First-principles data

[r2SCAN+U] Ca2V3O9 in Cc: magnetization M = 0.00 μB per atom
[r2SCAN+rVV10] spinel cadmium thioindate: magnetization M = 0.00 μB per atom
[DFT (r2SCAN)] ordered K0.5Na0.5MgSi2O5F in C2, No. 5: calculated bandgap = 6.19 eV
[DFT (r2SCAN)] SiW in P4/nmm, No. 129: calculated bandgap = 0.00 eV